Within r²SCAN, YMgRh4In2 [P4/mmm] is found to have a one-dimensional rms displacement of Y atoms at 0 K of 0.035 Å, a one-dimensional rms displacement of Mg atoms at 0 K of 0.054 Å, a one-dimensional rms displacement of Rh atoms at 0 K of 0.036 Å and a one-dimensional rms displacement of In atoms at 0 K of 0.034 Å. Within r²SCAN, monoclinic CuMgP4O12 [C2/c, #15] is found to have a one-dimensional rms displacement of Cu atoms at 0 K of 0.041 Å, a one-dimensional rms displacement of Mg atoms at 0 K of 0.051 Å, a one-dimensional rms displacement of P atoms at 0 K of 0.041 Å and a one-dimensional rms displacement of O atoms at 0 K of 0.060 Å. orthorhombic LaNi2In [Pmma, #51] was studied in r²SCAN, where its one-dimensional rms displacement of La atoms at 0 K equals 0.038 Å, its one-dimensional rms displacement of Ni atoms at 0 K equals 0.047 Å and its one-dimensional rms displacement of In atoms at 0 K equals 0.040 Å. Within r²SCAN, NaLuS2 [R-3m] is found to have a one-dimensional rms displacement of Na atoms at 0 K of 0.070 Å, a one-dimensional rms displacement of Lu atoms at 0 K of 0.034 Å and a one-dimensional rms displacement of S atoms at 0 K of 0.050 Å. Within r2SCAN+rVV10, monoclinic Sr6Se5S [C2/m, #12] is found to have a one-dimensional rms displacement of Sr atoms at 0 K of 0.043 Å, a one-dimensional rms displacement of Se atoms at 0 K of 0.044 Å and a one-dimensional rms displacement of S atoms at 0 K of 0.055 Å. rhombohedral Cu3VTe3Se [R3m, #160] was studied in r²SCAN, where its one-dimensional rms displacement of Cu atoms at 0 K equals 0.049 Å, its one-dimensional rms displacement of V atoms at 0 K equals 0.041 Å, its one-dimensional rms displacement of Te atoms at 0 K equals 0.039 Å and its one-dimensional rms displacement of Se atoms at 0 K equals 0.043 Å. cubic VPd3 [Pm-3m, #221] was studied in r²SCAN, where its one-dimensional rms displacement of V atoms at 0 K equals 0.045 Å and its one-dimensional rms displacement of Pd atoms at 0 K equals 0.036 Å. KBi2 [Fd-3m] was studied in r2SCAN+rVV10, where its one-dimensional rms displacement of K atoms at 0 K equals 0.071 Å and its one-dimensional rms displacement of Bi atoms at 0 K equals 0.041 Å. Within r²SCAN, trigonal AlSiCN [P3m1, #156] is found to have a one-dimensional rms displacement of Al atoms at 0 K of 0.042 Å, a one-dimensional rms displacement of Si atoms at 0 K of 0.039 Å, a one-dimensional rms displacement of C atoms at 0 K of 0.047 Å and a one-dimensional rms displacement of N atoms at 0 K of 0.047 Å. LuCuS2 [P3m1] was studied in r²SCAN, where its one-dimensional rms displacement of Lu atoms at 0 K equals 0.034 Å, its one-dimensional rms displacement of Cu atoms at 0 K equals 0.052 Å and its one-dimensional rms displacement of S atoms at 0 K equals 0.048 Å. La2Cu(SeO3)4 [P21/c] was studied in r²SCAN, where its one-dimensional rms displacement of La atoms at 0 K equals 0.035 Å, its one-dimensional rms displacement of Cu atoms at 0 K equals 0.047 Å, its one-dimensional rms displacement of Se atoms at 0 K equals 0.042 Å and its one-dimensional rms displacement of O atoms at 0 K equals 0.067 Å. Within r2SCAN+rVV10, monoclinic TaOI2 [C2/m, #12] is found to have a one-dimensional rms displacement of Ta atoms at 0 K of 0.030 Å, a one-dimensional rms displacement of O atoms at 0 K of 0.060 Å and a one-dimensional rms displacement of I atoms at 0 K of 0.039 Å. defect pyrochlore CsFe2F6 [Pnma, #62] was studied in r2SCAN+U, where its one-dimensional rms displacement of Cs atoms at 0 K equals 0.052 Å, its one-dimensional rms displacement of Fe atoms at 0 K equals 0.043 Å and its one-dimensional rms displacement of F atoms at 0 K equals 0.069 Å. monoclinic Mg2Sn3O8 [C2/m, #12] was studied in r²SCAN, where its one-dimensional rms displacement of Mg atoms at 0 K equals 0.052 Å, its one-dimensional rms displacement of Sn atoms at 0 K equals 0.031 Å and its one-dimensional rms displacement of O atoms at 0 K equals 0.053 Å. Within r²SCAN, BaY2GeN4 [Cmcm] is found to have a one-dimensional rms displacement of Ba atoms at 0 K of 0.037 Å, a one-dimensional rms displacement of Y atoms at 0 K of 0.034 Å, a one-dimensional rms displacement of Ge atoms at 0 K of 0.034 Å and a one-dimensional rms displacement of N atoms at 0 K of 0.057 Å. orthorhombic BaRhF5 [P2_12_12_1, #19] was studied in r²SCAN, where its one-dimensional rms displacement of Ba atoms at 0 K equals 0.039 Å, its one-dimensional rms displacement of Rh atoms at 0 K equals 0.034 Å and its one-dimensional rms displacement of F atoms at 0 K equals 0.064 Å. BaTiOF4 [Pbcm] was studied in r²SCAN, where its one-dimensional rms displacement of Ba atoms at 0 K equals 0.040 Å, its one-dimensional rms displacement of Ti atoms at 0 K equals 0.040 Å, its one-dimensional rms displacement of O atoms at 0 K equals 0.059 Å and its one-dimensional rms displacement of F atoms at 0 K equals 0.067 Å. Within r²SCAN, BaB2S4 [P21/c] is found to have a one-dimensional rms displacement of Ba atoms at 0 K of 0.043 Å, a one-dimensional rms displacement of B atoms at 0 K of 0.059 Å and a one-dimensional rms displacement of S atoms at 0 K of 0.051 Å. Within r²SCAN, orthorhombic VPd2 [Immm, #71] is found to have a one-dimensional rms displacement of V atoms at 0 K of 0.043 Å and a one-dimensional rms displacement of Pd atoms at 0 K of 0.034 Å. Within r²SCAN, tetragonal Ca3ZnON2 [P4/mmm, #123] is found to have a one-dimensional rms displacement of Ca atoms at 0 K of 0.046 Å, a one-dimensional rms displacement of Zn atoms at 0 K of 0.043 Å, a one-dimensional rms displacement of O atoms at 0 K of 0.061 Å and a one-dimensional rms displacement of N atoms at 0 K of 0.058 Å. tetragonal CuAuSn [I4/mmm, #139] was studied in r²SCAN, where its one-dimensional rms displacement of Cu atoms at 0 K equals 0.056 Å, its one-dimensional rms displacement of Au atoms at 0 K equals 0.037 Å and its one-dimensional rms displacement of Sn atoms at 0 K equals 0.040 Å. trigonal HgGeTe [P3m1, #156] was studied in r2SCAN+rVV10, where its one-dimensional rms displacement of Hg atoms at 0 K equals 0.043 Å, its one-dimensional rms displacement of Ge atoms at 0 K equals 0.051 Å and its one-dimensional rms displacement of Te atoms at 0 K equals 0.042 Å. Within r²SCAN, α-Zn3(PO4)2 [C2/c, #15] is found to have a one-dimensional rms displacement of Zn atoms at 0 K of 0.046 Å, a one-dimensional rms displacement of P atoms at 0 K of 0.042 Å and a one-dimensional rms displacement of O atoms at 0 K of 0.061 Å. YbGa2 [P63/mmc] was studied in r²SCAN, where its one-dimensional rms displacement of Yb atoms at 0 K equals 0.035 Å and its one-dimensional rms displacement of Ga atoms at 0 K equals 0.044 Å. Within r2SCAN+U, monoclinic Y2NiRhO6 [P2_1/c, #14] is found to have a one-dimensional rms displacement of Y atoms at 0 K of 0.036 Å, a one-dimensional rms displacement of Ni atoms at 0 K of 0.038 Å, a one-dimensional rms displacement of Rh atoms at 0 K of 0.030 Å and a one-dimensional rms displacement of O atoms at 0 K of 0.055 Å. trigonal Ca2Al2Se5 [P-3m1, #164] was studied in r2SCAN+rVV10, where its one-dimensional rms displacement of Ca atoms at 0 K equals 0.051 Å, its one-dimensional rms displacement of Al atoms at 0 K equals 0.054 Å and its one-dimensional rms displacement of Se atoms at 0 K equals 0.045 Å. tetragonal BaMn2P2 [I4/mmm, #139] was studied in r²SCAN, where its one-dimensional rms displacement of Ba atoms at 0 K equals 0.042 Å, its one-dimensional rms displacement of Mn atoms at 0 K equals 0.045 Å and its one-dimensional rms displacement of P atoms at 0 K equals 0.051 Å. Ba3SrS4 [Cmmm] was studied in r2SCAN+rVV10, where its one-dimensional rms displacement of Ba atoms at 0 K equals 0.039 Å, its one-dimensional rms displacement of Sr atoms at 0 K equals 0.044 Å and its one-dimensional rms displacement of S atoms at 0 K equals 0.056 Å. monoclinic (H3O)Nd(SO4)2 [P2_1/c, #14] was studied in r2SCAN+rVV10, where its one-dimensional rms displacement of Nd atoms at 0 K equals 0.033 Å, its one-dimensional rms displacement of H atoms at 0 K equals 0.153 Å, its one-dimensional rms displacement of S atoms at 0 K equals 0.042 Å and its one-dimensional rms displacement of O atoms at 0 K equals 0.064 Å. tetragonal Tl2CdSnTe4 [I-42m, #121] was studied in r2SCAN+rVV10, where its one-dimensional rms displacement of Tl atoms at 0 K equals 0.051 Å, its one-dimensional rms displacement of Cd atoms at 0 K equals 0.049 Å, its one-dimensional rms displacement of Sn atoms at 0 K equals 0.042 Å and its one-dimensional rms displacement of Te atoms at 0 K equals 0.044 Å. Within r²SCAN, tetragonal Sc4ZrN4 [I4/m, #87] is found to have a one-dimensional rms displacement of Sc atoms at 0 K of 0.039 Å, a one-dimensional rms displacement of Zr atoms at 0 K of 0.033 Å and a one-dimensional rms displacement of N atoms at 0 K of 0.052 Å. orthorhombic Ba3Al2As4 [Pnma, #62] was studied in r2SCAN+rVV10, where its one-dimensional rms displacement of Ba atoms at 0 K equals 0.042 Å, its one-dimensional rms displacement of Al atoms at 0 K equals 0.053 Å and its one-dimensional rms displacement of As atoms at 0 K equals 0.044 Å.